DFT results

Task: estimate the r²SCAN result for Zr<sub>2</sub>CoNi in P2<sub>1</sub>/m, monoclinic (under biaxial strain of -1% in the (001) plane).
Answer: maximum first-shell bond length around cobalt 2.794 Å and ε<sub>⊥</sub> (normal to the (001) plane) 1.415 %

Q: What does r²SCAN give for RuCoAl in Cmcm (-1.6% biaxial strain in the (001) plane)?
A: The maximum first-shell bond length around cobalt is 2.980 Å and the ε<sub>⊥</sub> (normal to the (001) plane) is 1.033 %.

Q: What does r²SCAN give for CoMo<sub>3</sub> in Immm, orthorhombic ([001] axis strained uniaxially by -0.5%)?
A: The maximum first-shell bond length around cobalt is 3.147 Å.

Q: What does r²SCAN give for cobalt monosilicide (CoSi) in Pnma, orthorhombic (under biaxial strain of +1.2% in the (001) plane)?
A: The maximum first-shell bond length around cobalt is 2.353 Å and the ε<sub>⊥</sub> (normal to the (001) plane) is -0.935 %.

Q: What does r²SCAN give for CoBiS in Pmn21 (+2.25% biaxial strain in the (010) plane)?
A: The maximum first-shell bond length around cobalt is 2.593 Å and the ε<sub>⊥</sub> (normal to the (010) plane) is -1.723 %.

Task: estimate the r²SCAN result for Co<sub>6</sub>Zn<sub>3</sub>Si<sub>2</sub>Ge in Cmmm, orthorhombic.
Answer: maximum first-shell bond length around cobalt 2.787 Å

Task: estimate the r²SCAN result for Y2CoRu3P4 in C222 (+2% biaxial strain in the (001) plane).
Answer: maximum first-shell bond length around cobalt 2.300 Å and ε<sub>⊥</sub> (normal to the (001) plane) -0.895 %

Task: estimate the r²SCAN result for Ba2Mn2FeCoP4 in C222 (at 6 GPa).
Answer: maximum first-shell bond length around cobalt 2.187 Å and change in cell volume -5.597 %